Calculated properties

| formula | symmetry | case | theory | remark | result |
|---|---|---|---|---|---|
| hafnium sulfide (HfS<sub>2</sub>) | R-3m | freestanding sheet, 2 layers | HSE06+D3 | - | energy of cleavage 0.23 J/m² |
| yttrium scandium indium nitride (YSc<sub>4</sub>InN<sub>6</sub>) | P3m1 | - | HSE06 | - | calculated widest band gap in the vicinity of the Fermi level 1.397 eV; calculated energy of the lowest unoccupied state relative to the highest occupied state 1.397 eV |
| MnPt2Ni5 | Pmmm | - | GGA-PBEsol | - | unit-cell edge length a 3.608 Å; length of lattice vector b 3.628 Å; unit-cell parameter c 7.251 Å |
| Sc8Te | P-62m | - | HSE06 | doubtful: it includes the strain energy of another functional's geometry | ΔE<sub>f</sub> -0.35 eV/atom |
| lithium titanium fluoride (Li<sub>2</sub>TiF<sub>6</sub>) | P-31m | - | GGA-PBEsol | doubtful | CBM effective mass 8.95 m0 |
| cesium indium chromium iodide (Cs<sub>2</sub>InCrI<sub>6</sub>) | Fm-3m | (110) surface plane, 12.5 Å film | HISS | not the ground state; doubtful: the k-mesh, or the interpolation on it, may be too coarse | calculated VBM–CBM gap 0.72 eV |
| RbHS | Cmcm | neutral hydrogen self-interstitial (H<sub>i</sub>), 24-atom cell, from the pure elements | r²SCAN | - | formation energy 1.80 eV |
| Cd3STe2 | P3m1 | (11-20) surface, 11.1 Å film | HISS | - | electron affinity 3.81 eV |
| tantalum tungsten molybdenum oxide (Ta<sub>2</sub>WMoO<sub>11</sub>) | R3m | freestanding sheet, 1 layer | HISS | doubtful | electron affinity 5.75 eV |
| magnesium zinc oxide (Mg<sub>5</sub>ZnO<sub>6</sub>) | P4/mmm | substitutional gold on the zinc site (Au<sub>Zn</sub>), 1 in 4 | PBEsol+U | doubtful: the result may owe much to the strain of another method's geometry | calculated widest band gap in the vicinity of the Fermi level 0.906 eV |
| intermetallic La<sub>3</sub>InSn<sub>3</sub> | P-1 | neutral lanthanum monovacancy (V<sub>La</sub>) (8-fold site), 28-atom cell, from the pure elements | BEEF-vdW | doubtful: it includes the strain energy of another functional's geometry | formation energy 2.45 eV |
| Hg<sub>3</sub>S<sub>2</sub>Se | Cc | - | GGA-PBEsol | - | atomic volume 26.5 Å³ per atom |
| beta-Hg | I4/mmm | neutral interstitial hydrogen atom (H<sub>i</sub>), 32-atom cell | vdW-DF2 | doubtful | mean density of states in a window of roughly ±0.4 eV centred on E<sub>F</sub> 0.188 states/eV per atom |
| In<sub>6</sub>AlP<sub>5</sub>Sb<sub>2</sub> | P1 | substitutional germanium on the antimony site (Ge<sub>Sb</sub>) (site 1 of 2), 1 in 4 | LDA | doubtful: it includes the strain energy of another functional's geometry | substitutional energy 0.50 eV |
| zirconium indium nitride (Zr<sub>4</sub>InN<sub>2</sub>) | Cmcm | substitutional gallium on the indium site (Ga<sub>In</sub>), 1 in 4 | HSE06 | - | substitutional energy -0.93 eV |
| intermetallic La<sub>5</sub>Ir<sub>2</sub>Sn | Fmmm | - | HSE06 | - | mean density of states in a window of roughly ±0.4 eV centred on E<sub>F</sub> 0.783 states/eV per atom |
| Ti6Ta2Mo | P-3 | - | SevenNet-l3i5 (machine-learned potential) | doubtful | ΔE<sub>f</sub> -0.04 eV/atom |
| NiB | Cmcm | O substituting for B, 12.5% O | rMS-RPBEl | - | mean density of states in a window of roughly ±0.4 eV centred on E<sub>F</sub> 0.376 states/eV per atom |
| BeCdSe2 | P-4m2 | neutral Cd vacancy, 32-atom cell | rev-vdW-DF2 | doubtful: the moment doesn't fit the electron count, so bands are partly filled on this k-mesh | net spin magnetisation per cell 1.554 Bohr magnetons; maximum local spin moment 0.185 Bohr magnetons |
| ScAsSe | Pnma | (001) surface, 9.0 Å film | HSE06 | - | surface energy 0.64 J/m² |
| intermetallic Mg<sub>4</sub>Pd<sub>2</sub>Sn<sub>5</sub> | P2/m | neutral magnesium self-interstitial (Mg<sub>i</sub>), 33-atom cell | revTPSS | - | mean density of states in a window of roughly ±0.4 eV centred on E<sub>F</sub> 0.390 states/eV per atom |
| AgGaO2 | Pna21 | (100) surface, 5.5 Å film | r²SCAN | - | surface energy 0.93 J/m² |
| yttrium neptunium antimonide (YNp<sub>3</sub>Sb<sub>4</sub>) | Pm-3m | - | HISS | doubtful: it includes the strain energy of another functional's geometry | mixing enthalpy with respect to Fm-3m NpSb and Fm-3m YSb -330.4 meV per atom |
| ordered Sn<sub>0.125</sub>Ge<sub>0.625</sub>Si<sub>0.25</sub> | Pmm2 | - | r²SCAN | - | unit-cell edge length a 4.046 Å; length of lattice vector b 8.089 Å; unit-cell parameter c 5.726 Å |
| lanthanum gallium aluminum oxide (LaGa<sub>3</sub>Al<sub>4</sub>O<sub>12</sub>) | Cm | - | MACE-MPA-0+D3(BJ) (machine-learned potential) | - | ΔE<sub>f</sub> -2.74 eV/atom |
| (001)-oriented intermetallic ThPt<sub>2</sub> surface | I4/mmm | 14.3 Å film | r²SCAN | - | surface energy 1.17 J/m² |
| intermetallic Au<sub>6</sub>Ag<sub>5</sub>Sn | C2/m | - | vdW-DF-C09 | - | mean density of states in a window of roughly ±0.4 eV centred on E<sub>F</sub> 0.280 states/eV per atom |
| Sn<sub>3</sub>GeS<sub>6</sub>SeTe | Cm | - | r²SCAN | - | mixing enthalpy with respect to R3m Sn<sub>4</sub>S<sub>6</sub>SeTe and R3m Ge<sub>4</sub>S<sub>6</sub>SeTe 8.098 meV per atom |
| Ta3Nb8 | C2/m | - | r²SCAN+SOC | doubtful: it includes the strain energy of another functional's geometry | ΔE<sub>f</sub> 0.00 eV/atom |
| La2LuScO6 | P-6m2 | - | SevenNet-0 (machine-learned potential) | - | stiffness matrix element C44 65.87 GPa; ν (Hill average) 0.324; longitudinal wave speed c<sub>L</sub> in a polycrystal 5.843 km/s; transverse wave speed c<sub>T</sub> in a polycrystalline solid 2.984 km/s; Debye temperature from elastic constants 396.6 K |
| rubidium sodium iridium fluoride (RbNaIrF<sub>6</sub>) | P312 | neutral sodium self-interstitial (Na<sub>i</sub>), 27-atom cell | GGA-PBEsol | - | net spin magnetisation per cell 2 Bohr magnetons; maximum local spin moment 0.382 Bohr magnetons |
| (100)-oriented intermetallic Mn<sub>3</sub>Pd<sub>7</sub> surface | C2/m | 20.3 Å film | r²SCAN | not the ground state | workfunction 4.35 eV |